First-principles data

The reaction SiMe(NMe2)3 → SiC7H21N3(H)* (in which the surface's O-H bond parts, with what it took from the surface in brackets; SiMe(NMe2)3 = tris(dimethylamino)(methyl)silane) on amorphous SiO2 with 4.1 OH per 100 Å² of surface (1.45 nm² cell, gas at 10 Pa) was studied in transition-state theory on r2SCAN+rVV10 (remark: this method missed its lab check on sticking probabilities; one patch of a glass that a learned potential made; the adsorbed and transition states count from slightly different forms of the surface; the reference surface relaxed to a lower form; the slab has a lower form), where its Arrhenius activation energy of the surface reaction starting from the adsorbed state at 250 °C equals 0.24 eV, its log10 of the prefactor of the reaction from the adsorbed state in s⁻¹ at 250 °C equals 14.1, its log10 k_fwd (k_fwd in s⁻¹, adsorbed reactant) at 250 °C equals 11.7 and its lg(r_f / s⁻¹) per site, reverse reaction excluded, T = 250 °C equals 4.2.
The reaction Hf(MeCp)2Me(OMe) → C14H19HfO* + H* (by C-H scission; Hf(MeCp)2Me(OMe) = methoxo(methyl)bis(methylcyclopentadienyl)hafnium) at a full inhibitor layer of trimethoxy(propyl)silane (bound by Si(nPr)(OMe)3 → SiC6H15O3* + ½ H2; 1.9 per nm²), less one molecule per cell, on Ru(0001) (clean surface) (1.57 nm² cell, gas at 10 Pa) was studied in transition-state theory on optB88-vdW//r2SCAN+rVV10 (remark: not checked against measurements; an unconfirmed saddle; other bonds change too; with estimated vibrations), where its Arrhenius activation energy of the surface reaction starting from the adsorbed state at 250 °C equals 1.12 eV, its log10 k_fwd (k_fwd in s⁻¹, adsorbed reactant) at 250 °C equals 2.3, its log10 k_r (reverse reaction, k_r in s⁻¹) at 250 °C equals 2.6 and its base-10 logarithm of the reactive sticking coefficient, 250 °C equals -2.4.
The reaction [C5H7O2]* + HfI4 → I* + [C5H7O2]HfI3 at a full inhibitor layer of acetylacetone (enol) (bound by Hacac + NH2* → C5H7O2* + NH3; 3.4 per nm²), less one molecule per cell, on amorphous Si3N4 with 4.3 NH2 and 4.3 NH per nm² (1.16 nm² cell, gas at 10 Pa) was studied in transition-state theory on HSE06-D3(BJ)//r2SCAN+rVV10 (remark: not checked against measurements; its edge-sharing tetrahedra may be unusually reactive; one patch of a glass that a learned potential made; the slab has a lower form; with estimated vibrations), where its Arrhenius activation energy of the surface reaction starting from the adsorbed state at 250 °C equals 2.11 eV, its log10 k_fwd (k_fwd in s⁻¹, adsorbed reactant) at 250 °C equals -7.2, its log10 k_r (reverse reaction, k_r in s⁻¹) at 250 °C equals -4.6, its Arrhenius desorption energy E_des of the gaseous product, T = 250 °C equals 0.96 eV, its log10 of the desorption rate constant of the gaseous product in s⁻¹ at 250 °C equals 10.3 and its base-10 logarithm of the reactive sticking coefficient, 250 °C equals -8.7.
The reaction RuCp2 → C10H9Ru* + H* (by C-H scission; RuCp2 = bis(cyclopentadienyl)ruthenium) at a full inhibitor layer of acetylacetone (enol) (bound by Hacac → C5H7O2* + ½ H2; 2.7 per nm²) on Cu(111) (clean surface) (1.48 nm² cell, gas at 10 Pa) was studied in transition-state theory on r2SCAN+rVV10 (remark: not checked against measurements; the inhibitors move aside, over an unknown barrier; with estimated vibrations), where its Arrhenius activation energy of the surface reaction starting from the adsorbed state at 250 °C equals 1.32 eV, its log10 of the prefactor of the reaction from the adsorbed state in s⁻¹ at 250 °C equals 12.7, its log10 k_fwd (k_fwd in s⁻¹, adsorbed reactant) at 250 °C equals 0.0, its log10 k_r (reverse reaction, k_r in s⁻¹) at 250 °C equals 5.0 and its base-10 logarithm of the reactive sticking coefficient, 250 °C equals -11.7.
Within transition-state theory on rev-vdW-DF2//r2SCAN+rVV10, the reaction O-H* + Ru(EtCp)2 → O-Ru(EtCp)* + EtCpH (Ru(EtCp)2 = bis(ethylcyclopentadienyl)ruthenium) at a full inhibitor layer of (dimethylamino)trimethylsilane (bound by SiMe3(NMe2) + H* → SiC3H9* + C2H7N; 2.5 per nm²), less one molecule per cell, on amorphous HfO2 with 6.7 OH per nm² (1.19 nm² cell, gas at 10 Pa) (remark: not checked against measurements; from a constrained structure, not a true saddle; one patch of a glass that a learned potential made; with estimated vibrations) is found to have an Arrhenius activation energy of the surface reaction starting from the adsorbed state at 250 °C of 2.35 eV, a log10 k_fwd (k_fwd in s⁻¹, adsorbed reactant) at 250 °C of -10.1, a log10 k_r (reverse reaction, k_r in s⁻¹) at 250 °C of 8.9 and a base-10 logarithm of the reactive sticking coefficient, 250 °C of -20.7.
Within transition-state theory on rev-vdW-DF2//r2SCAN+rVV10, the reaction W(CO)6 → W(CO)5* + CO at a full inhibitor layer of (dimethylamino)trimethylsilane (bound by SiMe3(NMe2) + H* → SiC3H9* + C2H7N; 2.7 per nm²) on amorphous Al2O3 with 7.2 OH per 100 Å² of surface (1.11 nm² cell, gas at 10 Pa) (remark: not checked against measurements; one patch of a glass that a learned potential made; the slab has a lower form; with estimated vibrations) is found to have an Arrhenius activation energy of the surface reaction starting from the adsorbed state at 250 °C of 3.15 eV, a log10 k_fwd (k_fwd in s⁻¹, adsorbed reactant) at 250 °C of -18.2, a log10 k_r (reverse reaction, k_r in s⁻¹) at 250 °C of 10.4 and a base-10 logarithm of the reactive sticking coefficient, 250 °C of -30.7.
The reaction Hf(NMe2)4 → C8H23HfN4* + H* (by C-H scission; Hf(NMe2)4 = tetrakis(dimethylamido)hafnium) at a full inhibitor layer of aniline (bound by aniline → C6H6N* + ½ H2; 2.0 per nm²), less one molecule per cell, on bare W(110) (1.48 nm² cell, gas at 10 Pa) was studied in transition-state theory on r2SCAN+rVV10 (remark: not checked against measurements; an unconfirmed saddle; with estimated vibrations), where its Arrhenius activation energy of the surface reaction starting from the adsorbed state at 250 °C equals 0.40 eV, its log10 of the prefactor of the reaction from the adsorbed state in s⁻¹ at 250 °C equals 13.1, its log10 k_fwd (k_fwd in s⁻¹, adsorbed reactant) at 250 °C equals 9.2, its log10 k_r (reverse reaction, k_r in s⁻¹) at 250 °C equals -3.9 and its base-10 logarithm of the reactive sticking coefficient, 250 °C equals 0.0.